chromium(III) tantalate (space group Pmn21) (FM state) was studied in r2SCAN meta-GGA, where its magnetization M equals 0.50 μB per atom.